r²SCAN run on YMn2Pd9 (space group P4/mmm), (103) surface finished: surface energy σ = 1.7 J m-2
r2SCAN, with independent particles run on Mn-Ni-Ga compound MnNi₃Ga (space group C2/c, #15) finished: Im(ñ) of the film at 248 nm = 2.15, n_film(248 nm) = 1.72
r2SCAN+rVV10 run on Ba₃Ge₂N₂ (space group P2₁/m, #11) finished: ω_p,min over all directions = 0.39 eV, highest Drude plasma frequency along any direction = 3.32 eV, ω_p (E ∥ a) = 0.47 eV, ω_p,b = 3.32 eV, c-axis plasma frequency = 0.50 eV, rms group velocity of electrons at the Fermi energy = 4.40 10⁵ m/s
QSGW with the vertex run on K2SiAs2 (space group Ibam) finished: quasiparticle band gap from QSGW including vertex corrections = 2.30 eV, minimum direct band gap from QSGW with vertex corrections = 2.72 eV
r2SCAN+rVV10 run on SrCa₃Mg₄Si₈O₂₄ (space group P2, #3), (011) slab finished: surface energy σ = 1.3 J m-2
r2SCAN+rVV10 run on Pb(BF4)Cl (space group Pmn21) finished: magnetic moment = 0.0 μB per atom
r²SCAN run on Zr₅O₂N (space group C2/c, #15) finished: ρ(300 K) = 137 uOhm cm
Boltzmann equation in r2SCAN, with Mn's mass set to 24.3 run on Mg₂MnF₆ (magnesium manganese fluoride) (space group P4₂/mnm, #136), temperature: 300, mass of: Mn, mass: 24.3 (remark: without scattering by spins) finished: κ_L along b at 300 K (r2SCAN, phonon BTE, modified mass for one element) = 9.91 W m-1 K-1, c-axis lattice thermal conductivity at 300 K from the Boltzmann transport equation in r2SCAN with the atomic mass of one element altered = 13.46 W m-1 K-1
harmonic phonons (r2SCAN+U, with PBEsol+U's Born charges) run on BaV₃O₈ (barium vanadium oxide) (space group P2₁/m, #11) finished: lowest q = 0 optical phonon wavenumber at the r2SCAN+U level (negative for an unstable mode) = 55 cm^-1, r2SCAN+U wavenumber of the highest optical mode at Γ excluding the non-analytical term = 1014 cm^-1, minimum phonon frequency over cell-doubling q-points calculated with r2SCAN+U (negative values indicate imaginary modes) = 32 cm^-1, imaginary soft-mode frequency from r2SCAN with a Hubbard U correction (most negative value, 0 if none) = 0 cm^-1, maximum phonon frequency (r2SCAN+U) = 1061 cm^-1, ⟨ω_ph⟩ (r2SCAN+U) = 384 cm^-1
r2SCAN+D4 run on SiAs₄Te₇ (space group P3̄m1, #164) finished: modulus of rigidity = 25 GPa, modulus of elasticity in tension = 61 GPa
r²SCAN run on Th-Co-Pd compound Th₃CoPd₂ (space group P2₁/m, #11) finished: E_p,mid/E_p,max of the three principal plasma energies = 0.84, solar absorptivity of a planar surface = 37 %, luminous transmittance in daylight (10 nm film) = 20 %, −ε_1/ε_2 at 633 nm = 0.21, R(633 nm) = 60 %, polarised reflectance contrast ΔR at 633 nm = 2 points
r2SCAN, from the optical spectrum run on Y₃C₂ (yttrium carbide) (space group P3̄m1, #164) finished: plasma frequency of the conduction electrons = 2.12 eV
r2SCAN+rVV10 run on trigonal yttrium oxysulphide, (011̄1) slab finished: ionization potential = 5.5 eV
PBEsol run on Ti₂Si (titanium silicide) (space group I4/mcm, #140), (001) slab finished: work function Φ = 4.5 eV
r²SCAN run on AgHgSeF (space group Pmma), (211) surface finished: surface energy σ = 0.2 J m-2
r2SCAN+U run on TiP2O7 (space group P21) finished: enthalpy of formation = -2.8 eV per atom